- LaPd [Pnma], on the lattice of PuPd: BEEF-vdW density of electronic states g(E) within roughly 0.2 eV on either side of the Fermi level 0.817 states/eV per atom
- PdAgBr6 [C2/m]: r²SCAN+D3(BJ) shortest Pd–neighbor distance in the first coordination shell 2.492 Å, d_max from Pd to its first coordination shell 2.510 Å
- MgIr2Ga2 [P4/mbm]: rMS-RPBEl E_form -0.48 eV per atom
- TaAu5 [P4/mmm], uniaxially strained by -0.75% along [100]: DFT (LDA) volume 16.6 Å³ per atom
- ordered AlP0.5Sb0.5 [Pmc21]: DFT (r2SCAN) volume 24.6 Å³ per atom
- ZnGeO3 [R32], constrained to the NiGeO3 lattice: rigid-ion Morse (force field) elastic stiffness coefficient c44 82.65 GPa, Poisson's ratio from the Hill-averaged bulk and shear moduli 0.293, aggregate compressional wave velocity VP 7.048 km/s, polycrystalline shear wave velocity 3.814 km/s, Debye temperature (elastic) 595.1 K
- TiNb3Co7Cu [R3m]: DFT (PBEsol) density of electronic states g(E) within roughly 0.4 eV on either side of the Fermi level 1.419 states/eV per atom
- wurtzite InSb, uniaxially strained by -2.4% along [0001]: DFT (LDA) strain energy 5.455 meV per atom, σ (uniaxial, tension positive) -1.879 GPa
- InAl7N2P6 [Pmm2], uniaxially strained by -2.4% along [010]: DFT (PBEsol) theoretical band-gap energy 0.00 eV
- Hf5MoCo4 [P4/mmm], sheared by +3% between the [100] and [001] axes: DFT (LDA) total magnetic moment per atom 0.12 μB/atom
- alpha-MoB2 [P6/mmm], uniaxially strained by -0.5% along [1-100]: DFT (PBEsol) density of electronic states g(E) within roughly 0.2 eV on either side of the Fermi level 0.482 states/eV per atom, average vF 6.575 10⁵ m/s, strain energy 0.356 meV per atom, σ (uniaxial, tension positive) -2.448 GPa
- MnCo2Ga3 [P4/mmm]: DFT (PBEsol) crystal density 8.905 g/cm^3, average nearest-neighbour interatomic distance 2.477 Å, cell length a 2.773 Å, lattice parameter c 9.259 Å, average distance from the Ga site to its first coordination shell 2.630 Å